Computed values

Mg8AuAl2 in Immm, (001) surface, 21.4 Å film
functional: HSE06
remark: doubtful: it includes the strain energy of another functional's geometry
surface formation energy: 0.73 J m⁻²

La2Rh3Ge in R-3m, neutral Rh-on-Ge antisite, 24-atom cell
functional: r2SCAN
mean density of states in a window of roughly ±0.4 eV centred on E_F: 0.489 states/eV per atom

hexagonal Ba3Sb2P in P-62m, Sn dopant on a Sb site, x_Sn = 8.33%
functional: r2SCAN
unit cell dimension a: 9.026 Å
cell length c: 6.811 Å
average distance from the dopant site to its nearest neighbor: 2.867 Å
relative change in volume per atom: 0.115 %

rhombohedral LiSc2BiO6 in R3, neutral Cu at an interstitial site, supercell size: 40 atoms
functional: HSE12
calculated largest E_g near the Fermi energy: 2.549 eV
calculated E_gap (HOMO-LUMO): 2.549 eV
net spin magnetisation per cell: 1 Bohr magnetons
largest on-site spin moment: 0.770 Bohr magnetons